Ba3Ti2S7 (space group I4/mmm), at 0.5 GPa; HISS; volume: 23.6 Å³ per atom
MoRh (space group Cmmm, no. 65); TM; volume: 14.7 Å³ per atom
AgLi2AsS4 (space group I-42m, no. 121); PET-OMAD-S (machine-learned potential); volume: 20.3 Å³ per atom
NbRu2Pt (space group C2/m); vdW-DF3-opt1; volume: 14.7 Å³ per atom
Y3C (space group R-3m); OFR2; volume: 25.1 Å³ per atom
In2Ga2AsSbP2 (space group Pm, no. 6), at 2 GPa; r2SCAN+SOC; volume: 24.9 Å³ per atom
TiTaIr2 (space group Pm); SevenNet-l3i5 (machine-learned potential) (remark: doubtful); volume: 15.8 Å³ per atom
Hf3Mo (space group Immm, no. 71); LDA; volume: 19.0 Å³ per atom